Relaxed structures from a DFT study of a neutral P atom on Si's site in clean Si(001)-2×1, with its top layer of P

They can include metastable forms and reference structures, such as a clean host or a free molecule. Learned potentials proposed many of the starting structures, and made any amorphous part.

A slab (H32P17Si207, net moment 1 μB), relaxed in r2SCAN+rVV10 with the first 64 atoms held:
256
Lattice="15.3748 0 0 0 15.3748 0 0 0 32.5" pbc="T T F"
H 1.133 1.922 6
H 2.711 1.922 6
H 4.977 1.922 6
H 6.554 1.922 6
H 8.82 1.922 6
H 10.398 1.922 6
H 12.664 1.922 6
H 14.242 1.922 6
H 1.133 5.766 6
H 2.711 5.766 6
H 4.977 5.766 6
H 6.554 5.766 6
H 8.82 5.766 6
H 10.398 5.766 6
H 12.664 5.766 6
H 14.242 5.766 6
H 1.133 9.609 6
H 2.711 9.609 6
H 4.977 9.609 6
H 6.554 9.609 6
H 8.82 9.609 6
H 10.398 9.609 6
H 12.664 9.609 6
H 14.242 9.609 6
H 1.133 13.453 6
H 2.711 13.453 6
H 4.977 13.453 6
H 6.554 13.453 6
H 8.82 13.453 6
H 10.398 13.453 6
H 12.664 13.453 6
H 14.242 13.453 6
Si 0 1.922 6.968
Si 3.844 1.922 6.968
Si 7.687 1.922 6.968
Si 11.531 1.922 6.968
Si 0 5.766 6.968
Si 3.844 5.766 6.968
Si 7.687 5.766 6.968
Si 11.531 5.766 6.968
Si 0 9.609 6.968
Si 3.844 9.609 6.968
Si 7.687 9.609 6.968
Si 11.531 9.609 6.968
Si 0 13.453 6.968
Si 3.844 13.453 6.968
Si 7.687 13.453 6.968
Si 11.531 13.453 6.968
Si 0 0 8.327
Si 3.844 0 8.327
Si 7.687 0 8.327
Si 11.531 0 8.327
Si 0 3.844 8.327
Si 3.844 3.844 8.327
Si 7.687 3.844 8.327
Si 11.531 3.844 8.327
Si 0 7.687 8.327
Si 3.844 7.687 8.327
Si 7.687 7.687 8.327
Si 11.531 7.687 8.327
Si 0 11.531 8.327
Si 3.844 11.531 8.327
Si 7.687 11.531 8.327
Si 11.531 11.531 8.327
Si 1.921 0 9.68
Si 5.766 0 9.69
Si 9.609 0 9.679
Si 13.453 0 9.69
Si 1.922 3.844 9.679
Si 5.766 3.844 9.689
Si 9.609 3.844 9.679
Si 13.453 3.844 9.689
Si 1.922 7.687 9.679
Si 5.766 7.687 9.689
Si 9.609 7.687 9.679
Si 13.453 7.687 9.689
Si 1.921 11.532 9.68
Si 5.766 11.531 9.69
Si 9.609 11.531 9.679
Si 13.453 11.531 9.69
Si 1.921 1.923 11.032
Si 9.61 1.922 11.033
Si 1.921 5.766 11.033
Si 9.61 5.766 11.033
Si 1.921 9.609 11.032
Si 9.61 9.609 11.033
Si 1.92 13.453 11.036
Si 9.61 13.453 11.034
Si 5.766 1.922 11.052
Si 13.453 1.923 11.052
Si 5.766 5.766 11.052
Si 13.453 5.765 11.052
Si 5.766 9.609 11.052
Si 13.453 9.609 11.052
Si 5.765 13.453 11.053
Si 13.453 13.453 11.052
Si 0.012 1.924 12.401
Si 3.832 1.923 12.4
Si 7.699 1.922 12.4
Si 11.521 1.923 12.401
Si 0.011 5.765 12.402
Si 3.832 5.765 12.401
Si 7.699 5.765 12.401
Si 11.52 5.765 12.401
Si 0.012 9.607 12.401
Si 3.832 9.608 12.4
Si 7.699 9.609 12.4
Si 11.521 9.608 12.401
Si 0.008 13.453 12.405
Si 3.832 13.453 12.402
Si 7.699 13.453 12.402
Si 11.521 13.453 12.402
Si 0.015 0.004 13.762
Si 3.825 0.002 13.759
Si 7.706 0.001 13.76
Si 11.516 0.001 13.76
Si 0.017 3.845 13.762
Si 3.825 3.844 13.76
Si 7.706 3.844 13.76
Si 11.515 3.844 13.761
Si 0.017 7.686 13.762
Si 3.825 7.687 13.76
Si 7.706 7.687 13.76
Si 11.515 7.687 13.761
Si 0.015 11.528 13.761
Si 3.825 11.529 13.759
Si 7.706 11.53 13.759
Si 11.516 11.53 13.76
Si 5.765 0.002 15.079
Si 13.452 0.007 15.087
Si 5.765 3.844 15.08
Si 13.453 3.846 15.085
Si 5.765 7.687 15.08
Si 13.453 7.685 15.085
Si 5.765 11.529 15.079
Si 13.452 11.524 15.087
Si 1.921 0.002 15.155
Si 9.612 0.001 15.154
Si 1.922 3.845 15.158
Si 9.61 3.844 15.156
Si 1.922 7.686 15.158
Si 9.61 7.687 15.155
Si 1.92 11.53 15.155
Si 9.612 11.53 15.154
Si 5.765 1.924 16.425
Si 13.448 1.93 16.437
Si 5.764 5.766 16.424
Si 13.453 5.765 16.432
Si 5.765 9.608 16.424
Si 13.449 9.601 16.436
Si 5.764 13.453 16.418
Si 13.46 13.453 16.419
Si 1.92 1.923 16.531
Si 9.612 1.922 16.53
Si 1.923 5.765 16.535
Si 9.611 5.765 16.531
Si 1.919 9.608 16.529
Si 9.612 9.609 16.529
Si 1.923 13.453 16.526
Si 9.613 13.453 16.526
Si 3.898 1.921 17.834
Si 7.635 1.919 17.831
Si 15.32 1.925 17.842
Si 3.902 5.766 17.842
Si 7.631 5.765 17.833
Si 11.584 5.765 17.843
Si 15.32 5.765 17.844
Si 3.897 9.612 17.832
Si 7.635 9.612 17.831
Si 15.32 9.605 17.842
Si 3.9 13.453 17.831
Si 7.631 13.453 17.824
Si 11.596 13.453 17.825
Si 15.324 13.453 17.833
Si 11.579 1.933 17.851
Si 11.58 9.598 17.85
Si 3.925 -0.001 19.192
Si 15.3 -0.001 19.194
Si 3.921 3.84 19.198
Si 7.609 3.842 19.188
Si 15.293 3.846 19.207
Si 11.597 3.859 19.222
Si 3.918 7.693 19.195
Si 7.608 7.688 19.187
Si 11.597 7.672 19.22
Si 15.293 7.685 19.207
Si 3.925 11.533 19.191
Si 7.607 11.535 19.185
Si 11.623 11.534 19.186
Si 15.3 11.532 19.194
Si 7.607 15.37 19.186
Si 11.622 15.371 19.187
Si 1.926 -0.001 20.39
Si 1.924 3.843 20.398
Si 9.585 3.853 20.421
Si 1.923 7.688 20.397
Si 9.586 7.676 20.419
Si 1.926 11.532 20.39
Si 9.617 11.542 20.363
Si 9.616 15.362 20.364
Si 5.775 3.822 20.703
Si 13.449 3.844 20.725
Si 5.772 7.712 20.699
Si 13.448 7.686 20.724
Si 5.767 11.536 20.703
Si 13.46 11.532 20.709
Si 5.768 15.372 20.705
Si 13.46 15.372 20.708
Si 1.931 1.919 21.678
Si 9.618 1.898 21.653
Si 1.943 5.766 21.682
Si 9.552 5.765 21.742
Si 1.93 9.612 21.678
Si 9.617 9.63 21.651
Si 1.928 13.453 21.676
Si 9.616 13.451 21.66
Si 5.785 1.907 22.138
Si 13.458 1.914 22.134
Si 5.786 5.77 22.07
Si 13.438 5.765 22.147
Si 5.78 9.626 22.134
Si 13.457 9.616 22.134
Si 5.775 13.453 22.126
Si 13.457 13.452 22.13
Si 0.23 1.919 23.244
Si 3.636 1.915 23.241
Si 7.94 1.854 23.236
Si 11.307 1.893 23.229
Si 0.231 5.766 23.248
Si 3.657 5.766 23.248
Si 0.229 9.612 23.244
Si 3.634 9.616 23.241
Si 11.304 9.634 23.229
Si 7.936 9.675 23.23
Si 0.226 13.453 23.242
Si 3.632 13.453 23.24
Si 7.921 13.451 23.232
Si 11.311 13.451 23.233
P 7.857 5.772 23.257
Si 11.284 5.764 23.296
P 8.473 3.729 24.505
P 0.79 3.843 24.518
P 3.09 3.84 24.516
P 10.732 3.778 24.514
P 0.789 7.689 24.518
P 3.089 7.692 24.517
P 10.727 7.746 24.512
P 8.464 7.79 24.493
P 0.78 11.533 24.517
P 3.079 11.533 24.516
P 10.763 11.543 24.512
P 8.465 11.56 24.512
P 8.467 15.34 24.514
P 0.781 15.373 24.517
P 3.08 15.372 24.515
P 10.765 15.358 24.512

A slab (H32P17Si207, net moment 1 μB), relaxed in r2SCAN+rVV10 with the first 64 atoms held:
256
Lattice="15.3748 0 0 0 15.3748 0 0 0 32.5" pbc="T T F"
H 1.133 1.922 6
H 2.711 1.922 6
H 4.977 1.922 6
H 6.554 1.922 6
H 8.82 1.922 6
H 10.398 1.922 6
H 12.664 1.922 6
H 14.242 1.922 6
H 1.133 5.766 6
H 2.711 5.766 6
H 4.977 5.766 6
H 6.554 5.766 6
H 8.82 5.766 6
H 10.398 5.766 6
H 12.664 5.766 6
H 14.242 5.766 6
H 1.133 9.609 6
H 2.711 9.609 6
H 4.977 9.609 6
H 6.554 9.609 6
H 8.82 9.609 6
H 10.398 9.609 6
H 12.664 9.609 6
H 14.242 9.609 6
H 1.133 13.453 6
H 2.711 13.453 6
H 4.977 13.453 6
H 6.554 13.453 6
H 8.82 13.453 6
H 10.398 13.453 6
H 12.664 13.453 6
H 14.242 13.453 6
Si 0 1.922 6.968
Si 3.844 1.922 6.968
Si 7.687 1.922 6.968
Si 11.531 1.922 6.968
Si 0 5.766 6.968
Si 3.844 5.766 6.968
Si 7.687 5.766 6.968
Si 11.531 5.766 6.968
Si 0 9.609 6.968
Si 3.844 9.609 6.968
Si 7.687 9.609 6.968
Si 11.531 9.609 6.968
Si 0 13.453 6.968
Si 3.844 13.453 6.968
Si 7.687 13.453 6.968
Si 11.531 13.453 6.968
Si 0 0 8.327
Si 3.844 0 8.327
Si 7.687 0 8.327
Si 11.531 0 8.327
Si 0 3.844 8.327
Si 3.844 3.844 8.327
Si 7.687 3.844 8.327
Si 11.531 3.844 8.327
Si 0 7.687 8.327
Si 3.844 7.687 8.327
Si 7.687 7.687 8.327
Si 11.531 7.687 8.327
Si 0 11.531 8.327
Si 3.844 11.531 8.327
Si 7.687 11.531 8.327
Si 11.531 11.531 8.327
Si 1.921 0 9.679
Si 5.766 0 9.689
Si 9.609 0 9.679
Si 13.453 0.001 9.689
Si 1.922 3.844 9.678
Si 5.766 3.843 9.689
Si 9.609 3.844 9.679
Si 13.453 3.844 9.689
Si 1.922 7.687 9.679
Si 5.766 7.687 9.689
Si 9.609 7.687 9.679
Si 13.453 7.687 9.689
Si 1.921 11.532 9.68
Si 5.766 11.531 9.69
Si 9.609 11.531 9.68
Si 13.453 11.531 9.69
Si 1.922 1.922 11.032
Si 9.61 1.922 11.033
Si 1.921 5.765 11.033
Si 9.61 5.765 11.033
Si 1.921 9.608 11.033
Si 9.61 9.608 11.033
Si 1.919 13.454 11.036
Si 9.61 13.454 11.034
Si 5.766 1.922 11.052
Si 13.453 1.923 11.052
Si 5.766 5.765 11.052
Si 13.453 5.765 11.052
Si 5.766 9.608 11.052
Si 13.453 9.608 11.052
Si 5.765 13.454 11.053
Si 13.453 13.455 11.052
Si 0.011 1.924 12.401
Si 3.832 1.922 12.4
Si 7.699 1.922 12.401
Si 11.52 1.923 12.401
Si 0.011 5.764 12.402
Si 3.832 5.764 12.401
Si 7.699 5.764 12.401
Si 11.52 5.764 12.401
Si 0.011 9.607 12.402
Si 3.832 9.607 12.4
Si 7.699 9.608 12.401
Si 11.521 9.608 12.401
Si 0.008 13.457 12.405
Si 3.832 13.454 12.402
Si 7.699 13.455 12.401
Si 11.521 13.455 12.402
Si 0.016 0.007 13.766
Si 3.825 0.003 13.761
Si 7.706 0.002 13.761
Si 11.515 0.002 13.761
Si 0.017 3.843 13.763
Si 3.826 3.843 13.761
Si 7.706 3.843 13.761
Si 11.514 3.843 13.761
Si 0.017 7.683 13.762
Si 3.825 7.685 13.759
Si 7.706 7.686 13.76
Si 11.515 7.685 13.76
Si 0.014 11.531 13.757
Si 3.826 11.53 13.757
Si 7.706 11.531 13.757
Si 11.515 11.531 13.758
Si 5.766 0.004 15.082
Si 13.451 0.009 15.09
Si 5.766 3.842 15.082
Si 13.453 3.842 15.086
Si 5.765 7.684 15.08
Si 13.452 7.681 15.086
Si 1.919 11.535 15.148
Si 5.766 11.531 15.077
Si 13.452 11.525 15.084
Si 1.922 0.007 15.159
Si 9.612 0.002 15.156
Si 1.922 3.844 15.158
Si 9.61 3.842 15.157
Si 1.922 7.684 15.156
Si 9.61 7.684 15.155
Si 9.612 11.532 15.152
Si 5.767 1.924 16.43
Si 13.446 1.931 16.443
Si 5.765 5.763 16.426
Si 13.451 5.76 16.434
Si 5.764 9.608 16.418
Si 13.448 9.6 16.43
Si 5.766 13.454 16.419
Si 13.46 13.453 16.419
Si 1.925 1.928 16.539
Si 9.611 1.923 16.535
Si 1.923 5.762 16.535
Si 9.61 5.762 16.532
Si 1.913 9.613 16.518
Si 9.612 9.609 16.524
Si 1.925 13.455 16.525
Si 9.613 13.453 16.526
Si 3.905 1.93 17.848
Si 7.635 1.919 17.839
Si 15.321 1.925 17.846
Si 3.901 5.764 17.841
Si 7.632 5.76 17.836
Si 11.582 5.755 17.847
Si 15.32 5.761 17.843
Si 3.888 9.623 17.815
Si 7.635 9.611 17.823
Si 11.581 9.595 17.843
Si 15.318 9.604 17.837
Si 3.901 13.463 17.832
Si 7.633 13.454 17.826
Si 11.596 13.452 17.825
Si 15.326 13.45 17.831
Si 11.577 1.933 17.86
Si 3.935 0.005 19.201
Si 7.609 3.839 19.201
Si 15.295 3.845 19.211
Si 3.935 3.85 19.219
Si 11.587 3.855 19.239
Si 3.899 7.706 19.169
Si 7.607 7.689 19.18
Si 11.597 7.669 19.21
Si 15.288 7.683 19.201
Si 3.919 11.538 19.182
Si 7.608 11.532 19.18
Si 11.624 11.529 19.18
Si 15.299 11.528 19.192
Si 7.613 15.369 19.194
Si 11.622 15.367 19.191
Si 15.308 15.369 19.192
Si 1.932 0.002 20.392
Si 1.927 3.847 20.403
Si 1.916 7.691 20.39
Si 9.589 7.658 20.407
Si 1.924 11.535 20.387
Si 9.619 11.528 20.356
Si 9.62 15.356 20.377
Si 9.576 3.839 20.45
Si 5.779 0.012 20.72
Si 5.792 3.842 20.738
Si 13.449 3.838 20.731
Si 5.746 7.735 20.661
Si 13.445 7.678 20.719
Si 5.762 11.547 20.691
Si 13.458 11.522 20.707
Si 13.468 15.361 20.703
Si 9.615 9.611 21.641
Si 1.946 1.921 21.682
Si 9.623 1.88 21.686
Si 1.936 5.773 21.681
Si 1.921 9.614 21.673
Si 9.622 13.432 21.658
Si 1.931 13.454 21.675
Si 9.52 5.766 21.758
Si 13.478 1.897 22.128
Si 5.778 5.837 22.064
Si 5.757 9.634 22.109
Si 13.451 9.602 22.132
Si 13.463 13.441 22.126
Si 5.777 13.454 22.125
Si 5.82 1.915 22.173
Si 13.43 5.763 22.15
Si 0.243 1.918 23.244
Si 3.652 1.92 23.245
Si 11.342 1.852 23.234
Si 0.225 5.769 23.248
Si 3.652 5.784 23.243
P 7.811 5.868 23.248
Si 0.222 9.612 23.243
Si 3.624 9.619 23.238
Si 11.296 9.6 23.228
Si 7.909 9.666 23.192
Si 7.925 13.414 23.228
Si 11.319 13.422 23.231
Si 0.23 13.453 23.242
Si 3.635 13.453 23.24
Si 7.978 1.815 23.307
Si 11.268 5.735 23.297
P 10.805 3.714 24.532
P 0.796 3.846 24.515
P 3.096 3.851 24.512
P 0.781 7.693 24.518
P 3.081 7.699 24.517
P 8.393 7.748 24.451
P 10.686 7.702 24.51
P 0.778 11.533 24.517
P 3.077 11.534 24.515
P 8.459 11.521 24.502
P 10.76 11.51 24.509
P 8.485 15.272 24.533
P 10.785 15.315 24.52
P 0.788 15.373 24.518
P 3.087 15.373 24.517
P 8.6 3.553 24.689

A slab (H32P17Si207, net moment 1 μB), relaxed in r2SCAN+rVV10 with the first 64 atoms held:
256
Lattice="15.3748 0 0 0 15.3748 0 0 0 32.5" pbc="T T F"
H 1.133 1.922 6
H 2.711 1.922 6
H 4.977 1.922 6
H 6.554 1.922 6
H 8.82 1.922 6
H 10.398 1.922 6
H 12.664 1.922 6
H 14.242 1.922 6
H 1.133 5.766 6
H 2.711 5.766 6
H 4.977 5.766 6
H 6.554 5.766 6
H 8.82 5.766 6
H 10.398 5.766 6
H 12.664 5.766 6
H 14.242 5.766 6
H 1.133 9.609 6
H 2.711 9.609 6
H 4.977 9.609 6
H 6.554 9.609 6
H 8.82 9.609 6
H 10.398 9.609 6
H 12.664 9.609 6
H 14.242 9.609 6
H 1.133 13.453 6
H 2.711 13.453 6
H 4.977 13.453 6
H 6.554 13.453 6
H 8.82 13.453 6
H 10.398 13.453 6
H 12.664 13.453 6
H 14.242 13.453 6
Si 0 1.922 6.968
Si 3.844 1.922 6.968
Si 7.687 1.922 6.968
Si 11.531 1.922 6.968
Si 0 5.766 6.968
Si 3.844 5.766 6.968
Si 7.687 5.766 6.968
Si 11.531 5.766 6.968
Si 0 9.609 6.968
Si 3.844 9.609 6.968
Si 7.687 9.609 6.968
Si 11.531 9.609 6.968
Si 0 13.453 6.968
Si 3.844 13.453 6.968
Si 7.687 13.453 6.968
Si 11.531 13.453 6.968
Si 0 0 8.327
Si 3.844 0 8.327
Si 7.687 0 8.327
Si 11.531 0 8.327
Si 0 3.844 8.327
Si 3.844 3.844 8.327
Si 7.687 3.844 8.327
Si 11.531 3.844 8.327
Si 0 7.687 8.327
Si 3.844 7.687 8.327
Si 7.687 7.687 8.327
Si 11.531 7.687 8.327
Si 0 11.531 8.327
Si 3.844 11.531 8.327
Si 7.687 11.531 8.327
Si 11.531 11.531 8.327
Si 1.921 -0.001 9.68
Si 5.766 0 9.69
Si 9.609 0 9.68
Si 13.453 0 9.69
Si 1.922 3.845 9.679
Si 5.766 3.844 9.689
Si 9.609 3.844 9.679
Si 13.453 3.844 9.689
Si 1.922 7.688 9.679
Si 5.766 7.688 9.689
Si 9.609 7.688 9.679
Si 13.453 7.687 9.689
Si 1.922 11.531 9.679
Si 5.766 11.531 9.689
Si 9.609 11.531 9.679
Si 13.453 11.53 9.689
Si 1.921 1.923 11.033
Si 9.61 1.923 11.033
Si 1.921 5.767 11.033
Si 9.61 5.766 11.033
Si 1.922 9.609 11.033
Si 9.61 9.609 11.033
Si 1.92 13.452 11.036
Si 9.61 13.452 11.034
Si 5.766 1.923 11.052
Si 13.453 1.923 11.052
Si 5.766 5.766 11.052
Si 13.453 5.766 11.052
Si 5.766 9.609 11.052
Si 13.453 9.609 11.052
Si 5.765 13.452 11.053
Si 13.453 13.451 11.052
Si 0.011 1.924 12.402
Si 3.832 1.924 12.4
Si 7.699 1.923 12.401
Si 11.521 1.924 12.401
Si 0.011 5.767 12.402
Si 3.832 5.767 12.401
Si 7.699 5.767 12.401
Si 11.52 5.767 12.401
Si 0.011 9.608 12.401
Si 3.832 9.609 12.4
Si 7.699 9.609 12.401
Si 11.52 9.609 12.401
Si 0.008 13.449 12.405
Si 3.832 13.451 12.402
Si 7.699 13.451 12.402
Si 11.521 13.451 12.402
Si 0.014 0 13.757
Si 3.826 0.001 13.757
Si 7.706 0 13.758
Si 11.516 0 13.758
Si 0.017 3.848 13.762
Si 3.825 3.846 13.759
Si 7.706 3.845 13.76
Si 11.515 3.846 13.76
Si 0.017 7.688 13.763
Si 3.826 7.688 13.761
Si 7.706 7.688 13.761
Si 11.515 7.688 13.761
Si 0.016 11.524 13.766
Si 3.825 11.528 13.761
Si 7.706 11.529 13.761
Si 11.515 11.529 13.761
Si 5.766 0 15.077
Si 13.452 0.006 15.084
Si 5.765 3.847 15.08
Si 13.452 3.851 15.086
Si 5.766 7.689 15.082
Si 13.453 7.689 15.086
Si 5.766 11.527 15.082
Si 13.451 11.522 15.09
Si 1.919 15.371 15.148
Si 9.612 -0.001 15.152
Si 1.922 3.847 15.157
Si 9.61 3.847 15.155
Si 1.922 7.687 15.158
Si 9.61 7.689 15.156
Si 1.922 11.524 15.16
Si 9.612 11.529 15.157
Si 5.764 1.923 16.418
Si 13.448 1.931 16.43
Si 5.765 5.768 16.426
Si 13.451 5.772 16.434
Si 5.767 9.607 16.43
Si 13.447 9.601 16.443
Si 5.766 13.452 16.419
Si 13.46 13.453 16.419
Si 1.912 1.918 16.518
Si 9.612 1.922 16.524
Si 1.923 5.769 16.535
Si 9.61 5.769 16.532
Si 1.925 9.603 16.54
Si 9.612 9.608 16.535
Si 1.925 13.451 16.525
Si 9.614 13.453 16.526
Si 3.888 1.908 17.815
Si 7.635 1.92 17.823
Si 11.581 1.936 17.843
Si 15.318 1.927 17.837
Si 3.901 5.767 17.841
Si 7.632 5.771 17.836
Si 11.582 5.776 17.847
Si 15.32 5.77 17.843
Si 3.905 9.6 17.848
Si 7.636 9.612 17.839
Si 15.321 9.606 17.846
Si 3.901 13.443 17.832
Si 7.633 13.451 17.826
Si 11.596 13.454 17.825
Si 15.326 13.456 17.831
Si 11.577 9.598 17.86
Si 7.608 -0.001 19.18
Si 11.623 0.003 19.18
Si 15.298 0.003 19.192
Si 3.9 3.825 19.169
Si 7.607 3.842 19.18
Si 15.289 3.848 19.201
Si 11.598 3.862 19.21
Si 3.935 7.681 19.219
Si 7.609 7.692 19.201
Si 11.587 7.677 19.239
Si 15.295 7.686 19.212
Si 3.936 11.526 19.201
Si 7.613 11.536 19.194
Si 11.622 11.539 19.191
Si 15.308 11.537 19.192
Si 3.919 15.367 19.182
Si 9.618 0.003 20.357
Si 1.917 3.84 20.39
Si 9.589 3.873 20.407
Si 1.927 7.684 20.403
Si 1.933 11.529 20.392
Si 9.62 11.55 20.377
Si 1.924 15.371 20.387
Si 9.576 7.692 20.45
Si 13.458 0.009 20.707
Si 5.747 3.796 20.661
Si 13.445 3.854 20.719
Si 5.792 7.689 20.738
Si 13.449 7.693 20.731
Si 5.779 11.519 20.72
Si 13.469 11.545 20.703
Si 5.761 15.359 20.691
Si 9.615 1.92 21.641
Si 1.921 1.917 21.673
Si 1.936 5.758 21.681
Si 1.946 9.61 21.682
Si 9.623 9.65 21.686
Si 1.932 13.451 21.676
Si 9.622 13.474 21.658
Si 9.52 5.765 21.758
Si 5.757 1.897 22.109
Si 13.451 1.929 22.132
Si 5.779 5.695 22.065
Si 13.477 9.634 22.128
Si 5.778 13.452 22.125
Si 13.463 13.465 22.127
Si 13.429 5.768 22.15
Si 5.82 9.616 22.173
Si 0.223 1.92 23.243
Si 3.624 1.912 23.237
Si 7.91 1.865 23.193
Si 11.296 1.932 23.228
Si 3.653 5.747 23.243
P 7.813 5.665 23.25
Si 0.225 5.762 23.248
Si 0.243 9.614 23.243
Si 3.652 9.611 23.245
Si 11.342 9.678 23.235
Si 0.23 13.453 23.242
Si 3.635 13.452 23.24
Si 7.925 13.493 23.229
Si 11.319 13.484 23.231
Si 11.268 5.797 23.297
Si 7.978 9.716 23.307
P 8.461 0.01 24.503
P 10.761 0.022 24.509
P 0.781 3.838 24.518
P 3.08 3.832 24.516
P 8.395 3.783 24.45
P 10.687 3.831 24.51
P 0.796 7.685 24.515
P 3.096 7.68 24.512
P 10.805 7.816 24.532
P 0.789 11.533 24.518
P 3.087 11.533 24.516
P 8.484 11.634 24.533
P 10.784 11.589 24.521
P 0.779 15.373 24.516
P 3.077 15.372 24.515
P 8.598 7.977 24.688
